- a-InGaZnO4 (cooling rate 3 K/ps), O atom (bonded to 1 In, 1 Ga and 1 Zn; 3.65 Å from the defect) at an O vacancy (charge 0; the missing O was bonded to 1 In, 1 Ga and 1 Zn; nearest metals Ga at 1.5 Å, Zn at 1.8 Å, In at 1.8 Å, In at 3.4 Å and Zn at 3.4 Å): r2SCAN (remark: not checked against measurements; a learned potential made the glass; with the core hole its sign may differ) initial-state contribution to the O 1s binding energy shift from the average over O atoms in the defect-free film -0.51 eV, initial-state chemical shift of the O 1s XPS binding energy from the same atom's defect-free value 0.03 eV